Calculations on an O atom (bonded to 1 In, 1 Ga and 1 Zn; 2.86 Å from the defect) at an O vacancy holding one H (charge -1; as H on metal; the missing O was bonded to 2 Ga and 1 Zn; nearest metals Ga at 1.7 Å, Ga at 1.8 Å, Zn at 3.1 Å, Zn at 3.3 Å and In at 3.4 Å) in low-density amorphous InGaZnO4 (5.24 g/cm³) with DFT (r2SCAN) (remark: not checked against measurements; a learned potential made the glass; metals trap two of the electrons, and in HSE06 such forms are almost never as stable as charge +1; without the cell's charged background, about 0.2 eV higher per unit of positive charge; with the core hole its sign may differ) yield an O 1s binding energy shift in the initial-state approximation, relative to the O mean in the pristine film of -0.11 eV and a ΔE_B(O 1s, initial state) with respect to the same site in the defect-free cell of 0.09 eV.
With DFT (r2SCAN), we obtain for an O atom (bonded to 3 In; 3.57 Å from the defect) at an O vacancy holding one H (charge -1; as H on metal; the missing O was bonded to 3 In; nearest metals In at 1.7 Å, In at 1.9 Å, In at 2.4 Å, Ga at 3.4 Å and In at 3.4 Å) in amorphous indium-gallium oxide (1:1 In:Ga) (remark: not checked against measurements; a learned potential made the glass; metals trap two of the electrons, and in HSE06 such forms are almost never as stable as charge +1; without the cell's charged background, about 0.2 eV higher per unit of positive charge; with the core hole its sign may differ) an O 1s binding energy shift in the initial-state approximation, relative to the O mean in the pristine film of -0.21 eV and a ΔE_B(O 1s, initial state) with respect to the same site in the defect-free cell of -0.07 eV.